1. Ga5N4Sb [Imm2], on the lattice of Ga5N4As: optB88-vdW density of states within about 0.2 eV of the Fermi level 0.128 states/eV per atom
2. InNi2Sn [P4/mmm], on the lattice of PdNi2Sn: r2SCAN density of states within about 0.2 eV of the Fermi level 0.396 states/eV per atom, mean Fermi velocity 6.636 10⁵ m/s, largest spin moment on one atom 0.000 μB, Drude plasma energy (mean over directions) 6.443 eV, Drude plasma energy (in the basal plane) 6.178 eV, Drude plasma energy (along c) 6.944 eV
3. Ta5Pt [C2/m], -0.75% biaxial strain in the (100) plane: PBEsol density of states within about 0.2 eV of the Fermi level 0.643 states/eV per atom, energy relative to the unstrained cell 1.850 meV/atom, mean in-plane stress, positive in tension -2.347 GPa
4. AuAs [I4/mmm], on the lattice of AuSb: LAK density of states within about 0.2 eV of the Fermi level 0.370 states/eV per atom, mean Fermi velocity 9.373 10⁵ m/s